| Formula | Case | Functional | Remark | C_Q (e²qQ/h) of ¹¹⁵In [MHz] | η (EFG) |
|---|---|---|---|---|---|
| amorphous form of InGaZnO4 | In atom (bonded to 5 O at 2.08 to 2.27 Å), defect-free, quenched sample 3 | DFT-r2SCAN | such values missed their lab check, which had only other elements; a learned potential made the glass | -162 | 0.59 |